N12 gives In₅PAsSb₃ (No. 44) (remark: doubtful: it includes the strain energy of another functional's geometry) a formation energy from the elements of -0.1 eV per atom.
hybrid DFT (HSE06) predicts that Ga₅N₂AsSb₂ (No. 160) has a formation energy from the elements of 0.1 eV per atom.
DFT (PBEsol) predicts that ZnYP (No. 187) has a formation energy from the elements of -0.9 eV per atom.
DFT (PBEsol) predicts that Rb2CdZnBi2 (P-6m2) has a formation energy from the elements of -0.3 eV per atom.
MS-PBEl predicts that Ti₆Zr₃CN₂ (No. 12) has a formation energy from the elements of -0.8 eV per atom.
PET-OMat-S (machine-learned potential) gives SnSe (I4/m) (remark: doubtful: it includes the strain energy of another functional's geometry) a formation energy from the elements of -0.4 eV per atom. When SnSe (Pnma) is measured, the formation enthalpy is -91 kJ/mol.
DFT (PBEsol) predicts that Ag₂ScY (No. 225) has a formation energy from the elements of -0.3 eV per atom.
DFT-LDA gives ZnBaO₂ (No. 63) a formation energy from the elements of -2.5 eV per atom.